Calculated properties

- C₁₀H₈Cl₂CuI₂N₂ (#2), +1.5% uniaxial strain along [100], other dimensions held: r²SCAN hole eff. mass (directional harmonic avg.) 1.959 mₑ, max. atomic spin moment m_s 0.595 μ_B
- LiBiO₂ (#11): PBEsol+U+D3 hole eff. mass (directional harmonic avg.) 2.376 mₑ
- C₈H₁₈N₂S₄ (#12): mBEEF hole eff. mass (directional harmonic avg.) 2.908 mₑ
- Mg8SeTe7 (Fmm2), +1.5% biaxial strain in the (100) plane, other dimensions held: r2SCAN+D3(BJ) hole eff. mass (directional harmonic avg.) 0.751 mₑ
- Cu₂CoI₄ (#42): HLE16 hole eff. mass (directional harmonic avg.) 1.163 mₑ, max. atomic spin moment m_s 2.273 μ_B, median optical transition energy 5.059 eV
- CuGa₂PS₂ (#119), +3% uniaxial strain along [001]: GGA-PBEsol hole eff. mass (directional harmonic avg.) 0.267 mₑ
- tetragonal AgGaS₂: GGA-PBEsol hole eff. mass (directional harmonic avg.) 0.353 mₑ
- C₈H₆Se₂ (#14): MGGAC hole eff. mass (directional harmonic avg.) 2.998 mₑ
- SiSSe (P21/c), -2% uniaxial strain along [001]: rMS-RPBEl hole eff. mass (directional harmonic avg.) 1.531 mₑ
- C12H12N2Te2 (P-1), at 4 GPa: rVV10 (remark: doubtful: the cell isn't fully relaxed) hole eff. mass (directional harmonic avg.) 0.769 mₑ
- KTaF6 (R-3m): r²SCAN (remark: doubtful) hole eff. mass (directional harmonic avg.) 4.831 mₑ
- Ag₂HgSiSTe₃ (#8): mBJ (remark: doubtful) hole eff. mass (directional harmonic avg.) 0.332 mₑ